Calculated properties

Calculations on triisobutylaluminium adsorbed on a full inhibitor layer of (dimethylamino)trimethylsilane (bound by SiMe3(NMe2) → SiC5H14N* + ½ H2; 2.0 per nm²) on bare W(110) (1.48 nm² cell) with optB88-vdW//r2SCAN+rVV10 (remark: not checked against measurements) yield a molecular adsorption energy (negative if bound) of -1.05 eV.
With rev-vdW-DF2//r2SCAN+rVV10, we obtain for tricarbonyl(trimethylenemethane)ruthenium adsorbed on a full inhibitor layer of (dimethylamino)trimethylsilane (bound by SiMe3(NMe2) → SiC3H9* + C2H6N*; 1.1 per nm²) on ruthenium (0001) surface with an ordered (2×2) oxygen adlayer in hcp hollows at 1/4 monolayer coverage (surface cell area 1.76 nm²) (remark: not checked against measurements; the inhibitors move aside, over an unknown barrier) a molecular adsorption energy (negative if bound) of -1.53 eV.
With HSE06-D3(BJ)//r2SCAN+rVV10, we obtain for tris(tert-butoxy)(hydroxy)silane adsorbed on a full inhibitor layer of (dimethylamino)trimethylsilane (bound by SiMe3(NMe2) + H* → SiC3H9* + C2H7N; 0.7 per nm²) on methylated amorphous SiO2 (a model of SiOCH), with 2.8 Si-CH3 and 1.4 OH per nm² (1.45 nm² cell) (remark: not checked against measurements; one patch of a glass that a learned potential made; the slab may have a lower form) a molecular adsorption energy (negative if bound) of -1.00 eV.
With ωB97M-V//r2SCAN+rVV10, we obtain for tetrakis(dimethylamido)hafnium adsorbed on a full inhibitor layer of (dimethylamino)dimethyl(3,3,3-trifluoropropyl)silane (bound by SiMe2(C2H4CF3)(NMe2) + H* → SiC5H10F3* + C2H7N; 1.7 per nm²), less one molecule per cell, on amorphous HfO2 with 6.7 OH per nm² (1.19 nm² cell) (remark: not checked against measurements; one patch of a glass that a learned potential made) a molecular adsorption energy (negative if bound) of -1.41 eV.
With optB88-vdW//r2SCAN+rVV10, we obtain for (benzene)(1,3-cyclohexadiene)ruthenium adsorbed on a full inhibitor layer of aniline (bound by aniline → C6H6N* + ½ H2; 5.4 per nm²) on bare Cu(111) slab (surface cell area 1.48 nm²) (remark: not checked against measurements) a molecular adsorption energy (negative if bound) of -0.61 eV.
With rev-vdW-DF2//r2SCAN+rVV10, we obtain for tricarbonyl(trimethylenemethane)ruthenium adsorbed on a full inhibitor layer of iodoethane (bound by EtI → C2H5* + I*; 1.7 per nm²), less one molecule per cell, on clean TiN(100) (surface cell area 1.78 nm²) (remark: not checked against measurements; a better pose may have been missed; its electronic state is in doubt) a molecular adsorption energy (negative if bound) of -0.88 eV.
With optB88-vdW//r2SCAN+rVV10, we obtain for tetrakis(dimethylamido)hafnium adsorbed on a full inhibitor layer of (dimethylamino)trimethylsilane (bound by SiMe3(NMe2) + H* → SiC3H9* + C2H7N; 3.4 per nm²) on OH/H-terminated Si(100)-(2×1) (one of each per dimer, all OH on the same side of the dimer row) (surface cell area 1.18 nm²) (remark: not checked against measurements) a molecular adsorption energy (negative if bound) of -0.80 eV.
With r2SCAN+rVV10, we obtain for H2 adsorbed on β-Si3N4(0001) with 6.0 OH and 6.0 NH per nm², carrying the product of O-H* + Mo(C6H6)2 → O-Mo(C6H6)(C6H6·H)* (surface cell area 1.50 nm²) (remark: not checked against measurements; the slab has a lower form) a molecular adsorption energy (negative if bound) of -0.08 eV.